DFT results

According to r2SCAN meta-GGA, ordered In0.5Al0.5P (Cm, No. 8) has a K0 of 78 GPa. At the r2SCAN meta-GGA level, Ta3Lu6C8 (P-31m, No. 162) shows a K0 of 177 GPa. At the r2SCAN+rVV10 level, La4Ga3Si3ClF (R3m) shows a K0 of 70 GPa. At the r2SCAN+rVV10 level, Bi8Ni8Y10CsTe4 (Pm, No. 6) shows a K0 of 43 GPa. According to r2SCAN meta-GGA, Cs8N21OH (Pmm2, No. 25) has a K0 of 16 GPa. According to r2SCAN meta-GGA, Rh2InNiO6 (R3, No. 146) has a K0 of 198 GPa. At the r2SCAN meta-GGA level, Heusler AlAu2Sc shows a K0 of 129 GPa. At the r2SCAN meta-GGA level, Al2Ca2Ge2Te (P63mc, No. 186) shows a K0 of 55 GPa.